Formula, Theory, Remark, Bond dissociation energy at 0 K [eV]
gas-phase dissociation Mg(NMe2) → Mg + NMe2, B2GP-PLYP-D3(BJ)//ωB97X-D3(BJ), not checked against measurements, 1.31
gas-phase dissociation Rh(MeCp)2 → Rh(MeCp) + MeCp, PBE0-D3(BJ)//ωB97X-D3(BJ), not checked against measurements, 3.74